r2SCAN predicts that ScMn6GaSn5 in P-6m2, #187 has a mean atomic volume of 18 Å³/atom.
HSE06 predicts that Cu3MgNi4V16O48 in C2, #5 (remark: the magnetic order is undecided) has a maximum atomic magnetic moment μ_max of 1.71 μ_B, a net magnetization of 0.13 T and an energy gain of the FM state over the most stable alternative spin configuration of 0.0 meV per magnetic atom.
r2SCAN gives TaW2B4 in Immm, #71 a formation enthalpy of -0.5 eV per atom.
r2SCAN+rVV10 gives ZnInPSe in R3m a mean atomic volume of 24 Å³/atom.
a learned potential (on structures that it relaxed and DFT didn't) gives scheelite-type yttrium orthovanadate in I41/a, #88 (ion: H, by: interstitial, directions: 3) a MLIP hydrogen interstitial migration energy for three-dimensional diffusion of 0.683 eV.
r2SCAN gives CoNiSi in Pnma (no spin) a formation enthalpy of -0.4 eV per atom.
r2SCAN gives Y2Ag7 in Cmcm, #63 a mean atomic volume of 20 Å³/atom.
r2SCAN gives the (114) surface of ZrCu2Si2 in I4/mmm, #139 a workfunction of 4.3 eV.
r2SCAN+rVV10 gives claudetite I (arsenic trioxide) a lowest optical phonon frequency at Γ of 33 cm-1, a highest phonon frequency at Γ with the non-analytical term correction of 857 cm-1 and an out-of-plane ε_0 of 7.06.
r2SCAN+U+rVV10 gives La4SnO8 in C2/m, #12 a formation enthalpy of -3.2 eV per atom.
r2SCAN+rVV10 predicts that Hg2Cd3TeSe4 in Imm2, #44 has an elastic shear modulus of 14 GPa and a modulus of elasticity in tension of 37 GPa.
r2SCAN gives Ra2Y2O5 in Pbam an energy separation to the next conduction band at the CBM of 0.89 eV, a smallest energy separation to the next band among states near the valence band maximum of 0.00 eV, a minimum eigenvalue of the hole effective-mass tensor of 3.24 m₀, a hole effective mass in the heaviest direction of 19.95 m₀, an energy separation between the VBM and the opposite-spin valence band edge of 0.00 eV and a VB1–VB2 splitting at the VBM of 0.00 eV.